DFT results

Formula & Space group & Theory & Remark & E_mix (ref. SrTiO3 and SrZrO3, both I4/mcm) [meV atom⁻¹] \\
\hline
Sr2ZrTiO6 & I4/m & PET-MAD-S 1.6 (machine-learned potential) & doubtful: the cell and its end members may not have kept one structure & 10.19 \\